GGA-PBEsol run on Hg2Zn3Se5 (space group Imm2), (100) surface, 6.2 Å film finished: E_surf = 0.3 J/m2
GGA-PBEsol run on YInO3 (space group Pnma), (100) surface, 5.8 Å film finished: E_surf = 1.3 J/m2